First-principles data

Within rVV10, ordered In0.5Ga0.5S (space group #160) (ε_[0001] = -0.5%, uniaxial) (remark: without LO-TO splitting) is found to have a highest zone-center phonon of 316 cm⁻¹.

Within HSE06+D3(BJ), AsN2F5 (space group #71) is found to have a formation energy of -1.6 eV per atom.